Calculated properties

Formula  Case  Theory  Remark  Result
a-InGaZnO (In:Ga:Zn = 2:1:2) with one O atom replaced by F  per-site values, averaged  DD-PBE0  a learned potential made the glass; not checked against measurements; some sites trap no further electrons; some of its traps are shallow in r2SCAN, and may ionise in a larger cell  transition level ε(-/+) measured down from the CBM -0.65 eV
polar orthorhombic (Pca2_1) Hf<sub>0.5</sub>Zr<sub>0.5</sub>O<sub>2</sub>, Gd on 6.25% of cation sites, Si on 3.12% of cation sites, compensating O vacancies on 1.56% of O sites  mechanically free, single Zr<sub>15</sub>Hf<sub>14</sub>Gd<sub>2</sub>SiO<sub>63</sub> SQS, monodomain, long axis as 1, polarization as 3, sign of P taken from the fluorite reference  r²SCAN+rVV10  not checked against measurements  second-order elastic constant C44 73 GPa; second-order elastic constant C55 69 GPa; second-order elastic constant C66 108 GPa
Ga dangling bond (backed by two As and one O) with an added Cl near the Al<sub>2</sub>O<sub>3</sub>/cation-terminated In<sub>0.5</sub>Ga<sub>0.5</sub>As(001) interface  In<sub>0.5</sub>Ga<sub>0.5</sub>As side of interface 2 with Al<sub>2</sub>O<sub>3</sub> (lower In<sub>0.5</sub>Ga<sub>0.5</sub>As(001) face, cation-terminated), distance 0.3 Å  HSE06 hybrid DFT  one site in one model  integrated spin density in charge state -2 0.00 μ_B; d(Cl–Ga), shortest bond of the Cl atom, q = -2 2.389 Å; partial charge of the chlorine atom from intrinsic atomic orbitals, charge state -2 -0.27 e
dissociation of adsorbed SiH<sub>3</sub>Br into adsorbed SiH<sub>3</sub> and Br on Mo/Si-terminated tetragonal MoSi<sub>2</sub>(110)  -  r²SCAN+rVV10//rev-vdW-DF2  not checked against measurements  energy of reaction with all species adsorbed separately -0.13 eV